Computed values

β-SiC, Pt_C center, q = +2 by DFT-HSE06 (remark: from a small supercell, whose images affect the defect strongly) → on-site IFC of Pt (isotropic) 22.9 eV/Å²